1. BN (F-43m), N on B's site, charge -1, Cs symmetry: HSE06 at r2SCAN's lattice average distance between the defect N atom and 2 neighboring N atoms 1.437 Å